compound & system & functional & remark & oxygen K-edge absorption peak energy (5th of 6 peaks) [eV] & oxygen K-edge absorption peak energy (6th of 6 peaks) [eV] \\
\hline
amorphous In-Ga-Zn oxide (In:Ga:Zn = 4:1:1) & O atom (neighbours Zn at 1.98 Å (which has 5 O), In at 2.13 Å (4 O), In at 2.16 Å (6 O), In at 2.22 Å (6 O); 2.96 Å from the defect) at an O vacancy (charge 0; the missing O was bonded to 2 In, 1 Ga and 1 Zn; nearest metals Ga at 1.3 Å, In at 2.0 Å, In at 2.4 Å, Zn at 2.5 Å and In at 3.5 Å), 1 eV broadening, energy scale calibrated to ZnO's measured peak & r2SCAN with half a core hole & such values missed their lab check; a learned potential made the glass & 541.2 & 543.1 \\